{"compound": "cubic KAuTe", "space_group": "F-43m", "method": "r²SCAN", "formation energy [eV atom⁻¹]": -0.48}
{"compound": "orthorhombic Ag2CdHfSe2Te2", "space_group": "Fmm2", "method": "PET-OMAD-S (machine-learned potential)", "formation energy [eV atom⁻¹]": -0.39}
{"compound": "rhombohedral CuAu2In4", "space_group": "R-3m", "method": "HSE", "formation energy [eV atom⁻¹]": -0.18}
{"compound": "cubic MnRuNiAl", "space_group": "F-43m", "method": "r²SCAN", "formation energy [eV atom⁻¹]": -0.49}
{"compound": "TiV2N", "space_group": "P4/nmm", "method": "WC", "remark": "doubtful: it includes the strain energy of another functional's geometry", "formation energy [eV atom⁻¹]": -1.11}
{"compound": "trigonal HgMg5S3Se3", "space_group": "P3m1", "method": "DFT-LDA", "formation energy [eV atom⁻¹]": -1.17}
{"compound": "monoclinic Ba2SrMg2As4", "space_group": "C2/m", "method": "HSE", "formation energy [eV atom⁻¹]": -1.16}
{"compound": "hexagonal SiP", "space_group": "P6_3mc", "method": "r2SCAN+D3(BJ)", "formation energy [eV atom⁻¹]": 0.06, "experiment": "SiP (Cmc21): formation enthalpy -62 kJ/mol (298 K, relative to white phosphorus)"}
{"compound": "tetragonal LuY3Ag2", "space_group": "P4/mmm", "method": "SG4", "formation energy [eV atom⁻¹]": -0.19}
{"compound": "tetragonal RbInF2Cl2", "space_group": "P4/mmm", "method": "PBEsol+D3(BJ)", "formation energy [eV atom⁻¹]": -2.13}
{"compound": "triclinic BeAg2SnTe3Se", "space_group": "P1", "method": "r2SCAN+D3(BJ)", "formation energy [eV atom⁻¹]": -0.26}
{"compound": "trigonal K3LuTa2O8", "space_group": "P-3m1", "method": "r²SCAN", "formation energy [eV atom⁻¹]": -2.90}
{"compound": "Ta2P3", "space_group": "P-6m2", "method": "GGA-PBEsol", "formation energy [eV atom⁻¹]": -0.71}
{"compound": "hexagonal Sc2SbS", "space_group": "P-6m2", "method": "RPA@r2SCAN", "formation energy [eV atom⁻¹]": -1.48}
{"compound": "tetragonal Sc3S4", "space_group": "I4/mmm", "method": "HSE", "formation energy [eV atom⁻¹]": -2.12}
{"compound": "tetragonal RhNi2Co3", "space_group": "P4/mmm", "method": "r2SCAN+rVV10", "formation energy [eV atom⁻¹]": 0.03}